crystal  symmetry  theory  result
Th2P2Se  P-3m1  DFT-PBEsol  Voigt–Reuss–Hill shear modulus 26.53 GPa; Hill Young's modulus EH 72.40 GPa; C11 127.2 GPa; C12 75.62 GPa; C13 80.97 GPa; C33 89.40 GPa
Cd₂ZnSeTe₂  Imm2, no. 44  Stillinger-Weber (force field)  Voigt–Reuss–Hill shear modulus 23.45 GPa; Hill Young's modulus EH 60.94 GPa; ν_VRH 0.299; longitudinal sound velocity vl (polycrystalline) 3.765 km s⁻¹; polycrystalline shear wave velocity 2.015 km s⁻¹; Debye temperature ΘD from the average sound velocity 215.8 K